## OH-terminated α-cristobalite SiO2(101) with 4.9 single Si-OH groups per nm², band of the bend of OH bonded to Al and Si (one mode per cell) at the reacting site before the step Al-O-H* + HfCl4 → Al-O-HfCl3* + HCl (earlier: AlMe3 monomer binds at O-H and loses Me as CH4, then H2O replaces the grafted group's Me with OH, releasing CH4 (twice)), cell area 1.6 nm²
r2SCAN+rVV10 results
remark: such values missed their lab check in r2SCAN+rVV10
harmonic wavenumber: 1146 cm-1